Task: estimate the r2SCAN result for an O atom (bonded to 1 In and 2 Ga at 1.92 to 2.12 Å) in amorphous InGaZnO4 of low density (5.53 g/cm³) (defect-free, quenched sample 6) (remark: such values missed their lab check; a learned potential made the glass).
Answer: quadrupole coupling C_Q of ¹⁷O 6.49 MHz and field-gradient asymmetry η 0.43

Task: estimate the optB88-vdW//rev-vdW-DF2 result for the splitting of adsorbed BHN(C(CH3)(NCH3))(CH3) into surface-bound BH and N,N'-dimethylacetamidinate fragments on the (111) face of rhodium (Me-amd: N,N'-dimethylacetamidinate) (remark: not checked against measurements).
Answer: reaction energy (each species adsorbed separately) 0.28 eV

Task: estimate the r2SCAN ΔSCF on r2SCAN+rVV10 geometries result for a surface O atom (bonded to Hf, and to Hf of the adsorbate; 0.3 Å above the adsorbate-free surface's top heavy atom) beside the adsorbed product of the step O-H* + O-Hf(NMe2)3* → (O)2Hf(NMe2)2* + HNMe2 (earlier: Hf(NMe2)4 binds at O-H and loses NMe2 as HNMe2) on hydroxylated monoclinic HfO2(-111) surface (2.3 terminal OH/nm², 2.3 bridging OH/nm²) (coverage 0.76 per nm²) (remark: its lab check passed, but had no case like this; the product may have lower forms).
Answer: core-level O 1s binding energy (from the vacuum level of the adsorbate-free surface, calibrated to one measured line) 533.97 eV, core-level O 1s binding-energy shift (relative to the substrate's own line) -1.23 eV, initial-state part of the O 1s shift (relative to the substrate's own line) -1.30 eV and final-state (screening) part of the O 1s shift (relative to the substrate's own line) 0.07 eV

Q: What does harmonic transition-state theory on optB88-vdW//rev-vdW-DF2 give for the dissociation of adsorbed SiH3SiH2SiH2 into adsorbed SiH2SiH2 and SiH3 on the Si-terminated TaSi2(10-12) surface (remark: the same calculation in rev-vdW-DF2 missed its lab check on barriers; an adsorbate has partly split)?
A: The log10 of the backward rate constant in s⁻¹ (300 °C, per site at unit coverages) is 2.5.

Q: What does r2SCAN-D4//ωB97X-D3(BJ) give for the gas-phase dissociative electron attachment e⁻ + SnH(OMe)2 → Sn(OMe)2 + H⁻ (remark: not checked against measurements)?
A: The thermochemical threshold energy at 0 K is 0.34 eV.

Q: What does PBEsol on r2SCAN geometries give for the model's 12 Hf atoms bonded to six O in the monoclinic HfO2(001) in a stack of Ti3AlC(001)/monoclinic HfO2(001)/Ti3AlC(001) (remark: atoms' shifts narrowly missed their lab check; one small model of the interface; the stack's own moments are left out; the shift's zero is unsure by a few tenths of an eV; the frozen core made Hf's shifts 21% too large in test molecules)?
A: The mean initial-state Hf 4f binding-energy shift (relative to the mean line 3 to 5.5 Å from the metal in the monoclinic HfO2(001)) is -0.18 eV, the lowest initial-state Hf 4f binding-energy shift (relative to the mean line 3 to 5.5 Å from the metal in the monoclinic HfO2(001)) is -0.35 eV and the highest initial-state Hf 4f binding-energy shift (relative to the mean line 3 to 5.5 Å from the metal in the monoclinic HfO2(001)) is -0.07 eV.

Q: What does r2SCAN give for an O_i center in TaN (space group No. 187) (most stable site, O next to 3 Ta and 6 N)?
A: The shortest O-Ta distance is 1.86 Å, the shortest O-N distance is 2.36 Å and the distance of O from the nearest ideal Ta site is 1.70 Å.

Q: What does PBE0-D3(BJ)//ωB97X-D3(BJ) give for the gas-phase ion-pair formation e⁻ + NiH(dmap) → Ni(dmap)⁺ + H⁻ + e⁻ (dmap: 1-dimethylamino-2-propoxo) (remark: not checked against measurements)?
A: The thermochemical threshold energy at 0 K is 8.49 eV.

Q: What does HSE06 give for a Fe_i center in monoclinic Ga2O3 (remark: a lower state may be missing; less sure for a partly filled d or f shell; a charge may not be stable; the carriers may be the host's own; the host's gap may be too narrow; this method missed its lab check)?
A: The transition level above valence band (+4/+3) is 0.01 eV and the transition level below conduction band (+4/+3) is 4.22 eV.

Task: estimate the r2SCAN with HSE06 band edges result for a Co_B center in cubic BAs (space group No. 216) (with the pure elements as reservoirs) (remark: not checked against measurements).
Answer: formation energy with Fermi level in mid gap 1.93 eV and most stable charge with Fermi level in mid gap -1 e

Task: estimate the rev-vdW-DF2 result for COH on the Ru/Si-terminated CsCl-type RuSi(110) surface.
Answer: net Bader charge on the adsorbate -0.89 e, work function change on adsorption (one adsorbate per 0.97 nm²) -0.18 eV and highest harmonic wavenumber of the adsorbate 3521 cm-1

Q: What does r2SCAN ΔSCF give for an As_Si-V_C pair in 4H-SiC (4H polytype, charge -1, on the C site with 4 Si at 1.89 Å and the Si site with 4 C at 1.89 to 1.90 Å, atom: Si with 3 C at 1.93 to 2.08 Å and 2 Si at 2.56 Å, 1.5 Å from the defect) (remark: such values missed their lab check; the frozen core may make Si's shifts 10 to 20% too large)?
A: The core-level Si 2p binding-energy shift (relative to the same site in the perfect crystal) is -0.80 eV, the core-level Si 2p binding-energy shift (relative to the mean over Si's sites in the perfect crystal) is -0.79 eV, the initial-state part of the Si 2p shift (relative to the same site in the perfect crystal) is -0.26 eV and the final-state (screening) part of the Si 2p shift (relative to the same site in the perfect crystal) is -0.54 eV.

Task: estimate the rev-vdW-DF2//r2SCAN+rVV10 result for the etch step *NiF + *F → NiF2(g) (the Ni is an adatom, and takes F from the terrace) on NiAl(110) with 1.1 F per nm² on the terrace (0.92 nm² cell) (remark: not checked against measurements; its electronic state is in doubt; the open-shell product is less sure).
Answer: reaction energy (to the separated products) 3.64 eV

Q: What does PBEsol give for amorphous Ru60W15N25 (melt-quenched) (remark: a learned potential made the glass)?
A: The shortest distance from W to the nearest W is 2.68 Å, the shortest distance from W to the nearest N is 1.88 Å, the shortest distance from W to the nearest Ru is 2.42 Å, the shortest distance from N to the nearest N is 2.38 Å, the shortest distance from N to the nearest Ru is 1.90 Å and the shortest distance from Ru to the nearest Ru is 2.42 Å.

Q: What does HSE06 give for a Li_Zr center in baddeleyite (ZrO2) (net spin 1 μB at charge -2 and 0 μB at charge -3) (remark: one charge is never the lowest (negative U))?
A: The mass-weighted displacement ΔQ between the charge states (-2/-3) is 2.45 amu^½ Å and the largest displacement of an atom between the charge states (-2/-3) is 0.29 Å.

Task: estimate the r2SCAN ΔSCF on r2SCAN+rVV10 geometries result for an N atom (bonded to 2 C and Zr, and to 2 Mo of the surface) of intact adsorbed Zr(NMe2)4 on 0.5 ML O(3-fold hollow)/Mo(110)-(2×1) (coverage 0.89 per nm²) (remark: not checked against measurements; partly dissociated, with a bond stretched by over 18%).
Answer: core-level N 1s binding-energy shift (relative to N bonded to 2 C and Zr in gaseous Zr(NMe2)4, after adding the adsorbate-free surface's work function) 0.71 eV, initial-state part of the N 1s shift (relative to N bonded to 2 C and Zr in gaseous Zr(NMe2)4, after adding the adsorbate-free surface's work function) 2.99 eV and final-state (screening) part of the N 1s shift (relative to N bonded to 2 C and Zr in gaseous Zr(NMe2)4, after adding the adsorbate-free surface's work function) -2.28 eV